Within r2SCAN+U+rVV10, potassium hexachloromanganate(II) (space group R-3c) is found to have a modulus of rigidity of 13 GPa and a modulus of elasticity of 32 GPa.

Experiment gives CaMoO4 (I41/a) a shear modulus of 40 GPa and a Young's modulus of 103 GPa. scheelite-type calcium molybdate was studied in r2SCAN, where its modulus of rigidity equals 41 GPa and its modulus of elasticity equals 105 GPa.

Within r2SCAN, Ti6Mn6Fe3Ga2Si (space group C2/m) is found to have a modulus of rigidity of 84 GPa and a modulus of elasticity of 198 GPa.

Within r2SCAN, LuZrCN (space group R3m) is found to have a modulus of rigidity of 155 GPa and a modulus of elasticity of 368 GPa.

chalcopyrite AuInTe2 was studied in r2SCAN+rVV10, where its modulus of rigidity equals 15 GPa and its modulus of elasticity equals 42 GPa.

Ni4Co3V9B18N18Cl32 (space group P3m1) was studied in r2SCAN+rVV10, where its modulus of rigidity equals 28 GPa and its modulus of elasticity equals 72 GPa.

Mg2CoRh5B2 (space group P4/mbm) was studied in r2SCAN, where its modulus of rigidity equals 92 GPa and its modulus of elasticity equals 240 GPa.

NbV2O6 (space group P1) was studied in r2SCAN+U, where its modulus of rigidity equals 73 GPa and its modulus of elasticity equals 187 GPa.

Within r2SCAN, Ba4ZrIr2O12 (space group R-3m) is found to have a modulus of rigidity of 62 GPa and a modulus of elasticity of 159 GPa.

Within r2SCAN, GeV2S4 (space group Fd-3m) is found to have a modulus of rigidity of 39 GPa and a modulus of elasticity of 102 GPa.

Ti4Mn6AlGe (space group P-3m1) was studied in r2SCAN, where its modulus of rigidity equals 83 GPa and its modulus of elasticity equals 188 GPa.

Within r2SCAN, ZnSiO3 (space group P63/mmc) is found to have a modulus of rigidity of 73 GPa and a modulus of elasticity of 196 GPa.